Simulation summary

1. film of IrAs3 (110) on Cu2O (110): r²SCAN+rVV10 work per unit area to separate the interface into two free surfaces 1.71 J m-2, shortest film–substrate distance 2.21 Å, interface dipole (ID) -0.130 eV
2. Fm-3m TiN(100) on Fm-3m MgSe(100): r²SCAN+rVV10 with HSE06 band edges (remark: this method failed a lab check: a barrier's change between two metals on one substrate) n-SBH 0.403 eV, p-SBH 2.13 eV
3. film of AlInN2 (100) [wurtzite (11-20)] on NaLuS2 (10-14): r²SCAN+rVV10 work per unit area to separate the interface into two free surfaces 2.02 J m-2, shortest film–substrate distance 2.21 Å, interface dipole (ID) 0.249 eV
4. HfGe2/SiGe (110) contact: r²SCAN with HSE06 band edges n-SBH 0.771 eV, p-SBH 0.263 eV